First-principles data

Q: What does GGA-PBEsol give for interstitial O at the asymmetric 61.9° grain boundary (1 -5 5)/(-7 -1 1) (Σ17) in bcc Mo (site ranked 1 of 60 from the most stable by a learned potential, 0.71 solute atoms per nm²) (remark: not checked against measurements; the solute changed the boundary's structure)?
A: The segregation energy E_seg, referenced to the lowest-energy site in bulk Mo (negative means segregation is favorable) is -2.41 eV.